Computed values

According to r²SCAN+rVV10, the reaction Hf(MeCp)2Me2 → Hf(MeCp)2Me* + Me* (Hf(MeCp)2Me2 = dimethylbis(methylcyclopentadienyl)hafnium) on a-Ta2O5 with a surface OH coverage of 4.7 per nm² (1.27 nm² surface unit cell) (remark: one patch of a glass that a learned potential made; the slab has a lower form) has a newly formed Hf-O bond length in the product of 2.09 Å and a newly formed C-Ta bond length in the product of 2.17 Å. According to r²SCAN+rVV10, the reaction O-H* + Hf(MeCp)2Me2 → O-Hf(MeCp)2Me* + CH4 (Hf(MeCp)2Me2 = dimethylbis(methylcyclopentadienyl)hafnium) on a-Al2O3 with a surface OH coverage of 7.2 per nm² (2.22 nm² surface unit cell) (remark: one patch of a glass that a learned potential made; the slab has a lower form) has a newly formed Hf-O bond length in the product of 1.93 Å. According to r²SCAN+rVV10, the reaction O-H* + HfCp(NMe2)3 → O-Hf(C5H5)(NMe2)2* + HNMe2 (HfCp(NMe2)3 = (cyclopentadienyl)tris(dimethylamido)hafnium) on Cu2O(100) with 5.6 bridging OH/nm² (model of native copper oxide) (1.43 nm² surface unit cell) has a newly formed Hf-O bond length in the product of 1.96 Å. At the r²SCAN+rVV10 level, the reaction O-H* + HfCpCl3 → O-Hf(C5H5)Cl2* + HCl (HfCpCl3 = trichloro(cyclopentadienyl)hafnium) on amorphous MoO3 with 4.1 OH per nm² (a model of molybdenum's native oxide) (1.46 nm² cell) (remark: one patch of a glass that a learned potential made) shows a newly formed Hf-O bond length in the product of 2.26 Å. According to r²SCAN+rVV10, the reaction HfCp2Me2 → Hf(C5H5)2Me* + Me* (HfCp2Me2 = bis(cyclopentadienyl)dimethylhafnium) on amorphous WO3 with an OH density of 4.1 nm⁻², as a model of native W oxide (1.46 nm² surface unit cell) (remark: one patch of a glass that a learned potential made) has a newly formed Hf-O bond length in the product of 2.06 Å and a newly formed C-W bond length in the product of 2.17 Å. At the r²SCAN+rVV10 level, the reaction HfCl4 → HfCl3* + Cl* on amorphous TiO2 with 4.1 OH per nm² (1.46 nm² cell) (remark: one patch of a glass that a learned potential made; other bonds change too) shows a newly formed Hf-O bond length in the product of 2.13 Å and a newly formed Cl-Ti bond length in the product of 2.26 Å. At the r²SCAN+rVV10 level, the reaction O-Hf(NEtMe)3* + H2O → O-Hf(NEtMe)2(OH)* + HNEtMe (co-reactant's ligand exchange; following O-H* + Hf(NEtMe)4 → O-Hf(NEtMe)3* + HNEtMe; the grafted Hf is bonded to two O of the surface) on hydroxylated m-HfO2(-111) with 2.3 terminal and 2.3 bridging OH groups per nm² (surface cell area 1.31 nm²) shows a new Hf-O bond length in the product of 1.94 Å. At the r²SCAN+rVV10 level, the reaction O-H* + Hf(NMe2)4 → O-Hf(NMe2)3* + HNMe2 (Hf(NMe2)4 = tetrakis(dimethylamido)hafnium) on disordered RuO2 layer on Ru(0001), with 3.8 OH per nm² (a model of ruthenium's native oxide) (1.57 nm² cell) (remark: one patch of a glass that a learned potential made) shows a newly formed Hf-O bond length in the product of 2.11 Å. At the r²SCAN+rVV10 level, the reaction O-H* + HfCpCl3 → O-HfCl3* + CpH (HfCpCl3 = trichloro(cyclopentadienyl)hafnium) on amorphous SiO2 with 4.1 OH per nm² (1.45 nm² cell) (remark: includes a surface proton's move; one patch of a glass that a learned potential made; the reference surface relaxed to a lower form; the slab has a lower form) shows a newly formed Hf-O bond length in the product of 2.21 Å. At the r²SCAN+rVV10 level, the reaction O-H* + Hf(NMe2)4 → O-Hf(NMe2)3* + HNMe2 (with further changes of bonds; Hf(NMe2)4 = tetrakis(dimethylamido)hafnium) on a-Si2N2O with NH2, OH and NH surface densities of 1.7, 3.4 and 3.4 nm⁻² (1.18 nm² surface unit cell) (remark: its edge-sharing tetrahedra may be unusually reactive; one patch of a glass that a learned potential made; other bonds change too; the slab has a lower form) shows a newly formed Hf-O bond length in the product of 2.01 Å. According to r²SCAN+rVV10, the reaction O-H* + Hf(NMe2)4 → O-Hf(NMe2)3* + HNMe2 (first ligand exchange) on hydroxylated bixbyite In2O3(111) with 3.4 bridging OH/nm² (surface cell area 1.78 nm²) has a new Hf-O bond length in the product of 2.12 Å.